{"formula": "Al(CH3)2Cl* dissociation to Al(CH3)2* + Cl* on the Al/Ir termination of IrAl(110), Cl-precovered at 7.8 nm⁻²", "case": "simulation cell of 1.02 nm² in the surface plane", "xc": "rev-vdW-DF2", "remark": "this method missed its lab check on clean surfaces' barriers; the layer rearranges into a higher form than its reference, and a lower one may exist; no saddle was found on the path; the clean surface's value is doubtful", "coverage-induced shift of the proposed path's energy maximum (vs. clean surface, gas-phase reference) [eV]": 3.37}
{"formula": "reaction AlH3(N(CH3)3)* → AlH3* + N(CH3)3* on Al/Ni-terminated NiAl(110) precovered with 3.2 PF3 per nm²", "case": "simulation cell of 0.94 nm² in the surface plane", "xc": "r2SCAN+rVV10//rev-vdW-DF2", "remark": "the same calculation in rev-vdW-DF2 missed its lab check on clean surfaces' barriers; no saddle was found on the path; the clean surface's value is doubtful", "coverage-induced shift of the proposed path's energy maximum (vs. clean surface, gas-phase reference) [eV]": 0.07}